Relaxed structures from a DFT study of MgZnO2 (Pmc21) with Mo on 3.12% of the Zn sites (6.6×10²⁰ cm⁻³); ordered alloy, periodic array of neutral dopants, at the undoped r2SCAN lattice

They can include metastable forms, forms that only their symmetry keeps from distorting, and reference structures, such as a clean host or a free molecule. Many lattices were held, and may come from another functional.

A doped cell (32 Mg, 1 Mo, 64 O and 31 Zn atoms, net moment 3.9 μB), relaxed in r2SCAN on the undoped crystal's lattice:
128
Lattice="6.5291 0 10.3053 6.5291 0 -10.3053 6.5291 11.228 0" pbc="T T T"
Mo 8.506 1.871 -7.669
Mg 9.809 4.675 -7.746
Zn 11.429 7.486 -7.722
Mg 13.073 10.268 -7.713
O 8.096 3.859 -7.181
O 6.504 0.902 -7.114
O 9.796 6.538 -7.126
O 11.428 9.367 -7.147
Mg 6.525 0.945 -5.155
Zn 8.145 3.773 -5.155
Mg 9.794 6.575 -5.157
Mg 13.053 6.564 -5.152
Zn 11.429 9.363 -5.158
Zn 11.425 3.736 -5.136
Zn 14.697 9.341 -5.133
Mg 9.857 0.871 -4.969
O 4.901 1.862 -4.563
O 8.194 1.859 -4.637
O 9.782 4.697 -4.559
O 8.161 7.48 -4.571
O 11.424 7.479 -4.57
O 9.797 10.317 -4.554
O 6.519 4.695 -4.55
O 13.067 10.304 -4.545
Zn 4.897 1.873 -2.576
Zn 8.161 1.874 -2.599
Mg 6.522 4.66 -2.578
Mg 9.788 4.665 -2.585
Mg 13.052 4.67 -2.576
Zn 8.161 7.491 -2.58
Zn 11.42 7.493 -2.583
Zn 14.691 7.48 -2.578
Mg 9.793 10.282 -2.583
Mg 13.062 10.266 -2.576
Zn 11.46 1.878 -2.534
Mg 16.329 10.229 -2.504
O 3.259 0.925 -1.968
O 6.541 0.918 -1.994
O 9.795 0.912 -2.003
O 8.158 3.747 -2.009
O 4.893 3.754 -1.991
O 11.419 3.765 -1.991
O 6.538 6.527 -1.972
O 9.791 6.534 -1.981
O 13.051 6.542 -1.98
O 8.169 9.371 -1.988
O 11.422 9.376 -1.992
O 14.676 9.353 -1.961
Mg 3.265 0.968 -0.007
Mg 6.537 0.951 -0.014
Mg 9.791 0.962 -0.014
Mg 13.05 0.965 0.037
Zn 4.889 3.743 -0.001
Zn 8.149 3.744 -0.011
Zn 11.406 3.755 -0.004
Zn 14.681 3.828 -0.018
Mg 6.528 6.569 -0.001
Mg 9.786 6.574 -0.009
Mg 13.048 6.6 -0.014
Mg 16.326 6.596 -0.004
Zn 8.159 9.36 0
Zn 11.42 9.371 -0.007
Zn 14.683 9.36 0.026
Zn 17.974 9.362 0.027
O 1.614 1.939 0.608
O 4.909 1.854 0.569
O 8.161 1.863 0.572
O 11.414 1.874 0.581
O 3.271 4.725 0.587
O 6.524 4.695 0.6
O 9.775 4.703 0.596
O 13.029 4.729 0.579
O 4.904 7.479 0.593
O 8.158 7.478 0.586
O 11.411 7.488 0.58
O 14.686 7.477 0.594
O 6.543 10.321 0.62
O 9.789 10.324 0.615
O 13.05 10.315 0.607
O 16.327 10.319 0.591
Mg 12.989 4.704 2.542
Zn 4.886 1.888 2.569
Zn 8.156 1.867 2.565
Zn 11.433 1.865 2.581
Mg 6.53 4.657 2.573
Mg 9.772 4.651 2.568
Zn 8.149 7.453 2.577
Zn 11.423 7.458 2.57
Zn 14.691 7.488 2.585
Mg 9.81 10.145 2.578
Mg 13.053 10.275 2.582
Mg 16.329 10.28 2.57
O 6.518 0.928 3.169
O 9.785 0.922 3.172
O 8.151 3.746 3.162
O 4.907 3.769 3.187
O 11.403 3.755 3.154
O 6.522 6.52 3.183
O 9.79 6.518 3.178
O 13.054 6.545 3.183
O 8.156 9.324 3.184
O 11.458 9.317 3.181
O 14.695 9.377 3.158
O 3.409 0.682 3.382
Mg 6.54 0.958 5.141
Mg 9.799 0.96 5.143
Zn 11.416 3.741 5.144
Zn 14.693 9.365 5.148
Zn 8.153 3.745 5.152
Mg 9.794 6.562 5.153
Mg 13.06 6.568 5.152
Zn 11.439 9.337 5.17
O 8.167 1.861 5.739
O 8.159 7.455 5.744
O 4.934 1.864 5.787
O 6.525 4.696 5.763
O 9.789 4.691 5.754
O 11.429 7.455 5.75
O 9.805 10.227 5.845
O 13.061 10.318 5.763
Zn 8.161 1.881 7.722
Mg 9.794 4.666 7.724
Zn 11.436 7.482 7.735
Mg 13.067 10.281 7.739
O 8.158 3.764 8.31
O 9.797 6.537 8.332
O 11.454 9.357 8.346
O 6.552 0.92 8.372

A doped cell (32 Mg, 1 Mo, 64 O and 31 Zn atoms, net moment 3 μB), relaxed in r2SCAN on the undoped crystal's lattice:
128
Lattice="6.5291 0 10.3053 6.5291 0 -10.3053 6.5291 11.228 0" pbc="T T T"
O 8.101 1.84 -9.483
Mg 9.89 4.702 -7.752
Zn 11.432 7.457 -7.732
Mg 13.007 10.149 -7.746
Mo 8.002 1.782 -7.362
O 6.301 0.771 -7.086
O 8.275 3.818 -7.149
O 9.802 6.539 -7.111
O 11.374 9.322 -7.125
Mg 6.382 0.859 -5.066
Mg 9.859 0.943 -5.124
Zn 8.187 3.826 -5.112
Zn 11.468 3.761 -5.149
Mg 9.801 6.574 -5.143
Mg 13.067 6.569 -5.139
Zn 11.38 9.323 -5.136
Zn 14.683 9.346 -5.141
O 8.095 1.823 -4.968
O 6.53 4.7 -4.563
O 8.169 7.477 -4.559
O 4.826 1.863 -4.537
O 9.826 4.698 -4.535
O 11.43 7.454 -4.541
O 13.031 10.243 -4.519
O 9.781 10.32 -4.521
Zn 8.139 1.867 -2.607
Zn 11.454 1.88 -2.563
Mg 6.524 4.672 -2.587
Mg 9.82 4.667 -2.565
Mg 13.08 4.658 -2.551
Zn 8.171 7.492 -2.569
Zn 11.426 7.478 -2.552
Zn 14.692 7.473 -2.57
Mg 13.045 10.227 -2.555
Mg 16.316 10.252 -2.598
Zn 4.834 1.875 -2.545
Mg 9.78 10.286 -2.544
O 6.524 0.915 -2.056
O 9.765 0.926 -2.06
O 8.167 3.732 -2.061
O 4.904 3.759 -1.997
O 11.442 3.755 -1.977
O 6.537 6.533 -1.976
O 9.791 6.527 -1.956
O 13.063 6.529 -1.953
O 8.155 9.369 -1.971
O 11.403 9.363 -1.964
O 14.693 9.36 -1.987
O 3.228 0.924 -1.894
Mg 9.774 0.947 -0.062
Mg 6.516 0.954 -0.055
Mg 13.037 0.937 0.043
Zn 8.176 3.749 -0.035
Zn 4.923 3.765 -0.014
Zn 11.441 3.754 0.007
Mg 6.542 6.582 -0.007
Mg 9.799 6.575 0.012
Mg 13.063 6.573 0.016
Mg 16.323 6.572 -0.008
Zn 17.936 9.348 -0.013
Zn 8.166 9.359 0.015
Zn 11.409 9.362 0.023
Zn 14.684 9.352 0.002
Mg 3.23 0.977 0.081
Zn 14.697 3.73 0.068
O 8.149 1.86 0.533
O 4.902 1.875 0.563
O 11.393 1.854 0.568
O 3.284 4.696 0.596
O 6.559 4.706 0.588
O 9.798 4.693 0.598
O 13.068 4.697 0.628
O 4.901 7.468 0.584
O 8.169 7.479 0.604
O 11.43 7.478 0.604
O 14.698 7.475 0.597
O 6.513 10.289 0.609
O 9.784 10.326 0.638
O 13.053 10.326 0.584
O 16.316 10.323 0.587
Zn 4.996 1.933 2.541
Zn 8.149 1.878 2.531
Zn 11.291 1.89 2.535
Mg 6.59 4.686 2.563
Mg 9.825 4.667 2.574
Mg 13.09 4.686 2.59
Zn 8.19 7.487 2.591
Zn 11.437 7.496 2.592
Zn 14.703 7.491 2.587
Mg 9.803 10.289 2.598
Mg 13.061 10.281 2.56
Mg 16.306 10.265 2.563
O 6.549 0.918 3.179
O 9.742 0.903 3.183
O 3.365 1 3.179
O 8.199 3.749 3.155
O 11.465 3.742 3.165
O 4.965 3.789 3.166
O 6.552 6.544 3.19
O 9.813 6.529 3.193
O 13.071 6.541 3.194
O 8.164 9.386 3.173
O 11.432 9.386 3.169
O 14.679 9.372 3.168
Mg 6.536 0.958 5.149
Zn 8.173 3.745 5.148
Mg 9.743 0.948 5.151
Zn 11.416 3.739 5.165
Mg 9.8 6.565 5.167
Mg 13.061 6.586 5.161
Zn 11.444 9.354 5.16
Zn 14.683 9.362 5.16
O 8.171 7.471 5.747
O 11.429 7.478 5.744
O 9.793 10.309 5.737
O 4.92 1.88 5.755
O 8.144 1.871 5.765
O 6.559 4.702 5.781
O 9.797 4.694 5.773
O 13.057 10.325 5.773
Zn 8.146 1.871 7.743
Mg 9.785 4.653 7.747
Zn 11.43 7.482 7.734
Mg 13.058 10.277 7.746
O 9.798 6.527 8.332
O 11.419 9.371 8.308
O 6.53 0.916 8.383
O 8.168 3.735 8.385

A doped cell (32 Mg, 1 Mo, 64 O and 31 Zn atoms, net moment 3.9 μB), relaxed in r2SCAN on the undoped crystal's lattice:
128
Lattice="6.5291 0 10.3053 6.5291 0 -10.3053 6.5291 11.228 0" pbc="T T T"
Mo 8.161 2.154 -7.673
Mg 9.853 4.719 -7.733
Zn 11.439 7.488 -7.729
Mg 13.057 10.214 -7.739
O 6.488 0.825 -7.116
O 9.809 6.573 -7.115
O 11.416 9.357 -7.139
O 8.161 4.052 -7.013
Zn 14.69 9.343 -5.151
Zn 11.427 9.356 -5.152
Mg 6.506 0.92 -5.148
Mg 9.816 0.92 -5.148
Zn 11.436 3.745 -5.137
Mg 9.801 6.589 -5.146
Mg 13.058 6.559 -5.147
Zn 8.161 3.837 -5.017
O 8.161 1.885 -4.677
O 4.896 1.859 -4.563
O 8.161 7.483 -4.565
O 11.436 7.478 -4.557
O 9.796 10.316 -4.555
O 6.494 4.726 -4.51
O 9.829 4.726 -4.51
O 13.065 10.292 -4.534
Zn 4.89 1.87 -2.574
Zn 8.161 1.871 -2.621
Zn 11.433 1.87 -2.574
Mg 13.066 4.655 -2.561
Zn 8.161 7.486 -2.575
Zn 11.43 7.486 -2.572
Zn 14.69 7.483 -2.58
Mg 9.794 10.271 -2.584
Mg 13.062 10.263 -2.569
Mg 16.319 10.263 -2.569
Mg 6.51 4.673 -2.545
Mg 9.813 4.673 -2.545
O 3.262 0.913 -1.965
O 6.541 0.922 -2
O 9.782 0.922 -2
O 4.887 3.748 -1.977
O 11.435 3.748 -1.977
O 8.161 3.75 -2.022
O 6.528 6.543 -1.961
O 9.795 6.543 -1.961
O 13.061 6.53 -1.971
O 8.161 9.369 -1.998
O 11.425 9.37 -1.99
O 14.69 9.36 -1.978
Mg 3.288 0.924 0.001
Mg 13.034 0.924 0.001
Mg 6.536 0.956 -0.017
Mg 9.787 0.956 -0.017
Zn 4.891 3.737 0.011
Zn 8.161 3.739 -0.016
Zn 11.431 3.737 0.011
Zn 14.69 3.76 0.026
Mg 6.528 6.57 0.006
Mg 9.794 6.57 0.006
Mg 13.061 6.585 -0.004
Mg 16.32 6.585 -0.004
Zn 8.161 9.342 -0.011
Zn 11.432 9.351 -0.004
Zn 14.69 9.359 0.012
Zn 17.949 9.351 -0.004
O 1.632 1.811 0.61
O 4.904 1.852 0.575
O 8.161 1.863 0.571
O 11.419 1.852 0.575
O 3.268 4.714 0.602
O 6.532 4.691 0.594
O 9.791 4.691 0.594
O 13.055 4.714 0.602
O 4.898 7.473 0.587
O 8.161 7.466 0.592
O 11.425 7.473 0.587
O 14.69 7.479 0.598
O 6.53 10.287 0.598
O 9.793 10.287 0.598
O 13.056 10.316 0.595
O 16.325 10.316 0.595
Zn 4.873 1.876 2.57
Zn 8.161 1.864 2.566
Zn 11.45 1.876 2.57
Mg 6.542 4.649 2.57
Mg 9.781 4.649 2.57
Mg 12.998 4.719 2.573
Zn 8.161 7.453 2.581
Zn 11.413 7.488 2.577
Zn 14.69 7.497 2.591
Mg 9.795 10.214 2.567
Mg 13.052 10.284 2.572
Mg 16.329 10.284 2.572
O 3.305 0.825 3.189
O 6.524 0.93 3.169
O 9.799 0.93 3.169
O 8.161 3.745 3.164
O 4.915 3.76 3.18
O 11.407 3.76 3.18
O 6.527 6.514 3.183
O 9.795 6.514 3.183
O 13.043 6.573 3.19
O 8.161 9.33 3.166
O 11.436 9.357 3.166
O 14.69 9.388 3.157
Mg 6.529 0.958 5.14
Mg 9.793 0.958 5.14
Zn 14.69 9.367 5.145
Zn 8.161 3.739 5.153
Zn 11.416 3.745 5.168
Mg 9.794 6.559 5.158
Mg 13.05 6.589 5.159
Zn 11.425 9.356 5.153
O 4.898 1.859 5.743
O 8.161 1.857 5.742
O 8.161 7.462 5.74
O 11.416 7.478 5.748
O 6.539 4.69 5.775
O 9.784 4.69 5.775
O 9.787 10.292 5.771
O 13.055 10.316 5.751
Zn 8.161 1.862 7.726
Mg 9.786 4.655 7.745
Zn 11.422 7.486 7.733
Mg 13.058 10.271 7.721
O 6.532 0.913 8.34
O 9.791 6.53 8.335
O 11.427 9.37 8.315
O 8.161 3.736 8.352
